DFT results

At the r²SCAN level, Ta at the Ir Σ3 (112)[1-10] symmetric tilt GB (fcc) (solute swapped for an Ir atom 3.7 Å from the plane of the boundary, one per 0.72 nm² of boundary area) (remark: this method missed its lab check) shows a solute binding energy relative to a substitutional site in bulk Ir, negative if bound of 0.17 eV. At the r²SCAN level, the Mo impurity at a coherent Ir(111)–Ru(0001) interface (on the Ir site 1.1 Å from the interface, 1 solute atom per 0.77 nm², 1:1 surface cell match, 0° rotation, Ru strained by 0.5% and 0.5%) (remark: not checked against measurements; an idealized interface, with no sites tried inside the Ru) shows a solute binding energy relative to a substitutional site in bulk Ir, negative if bound of 0.43 eV.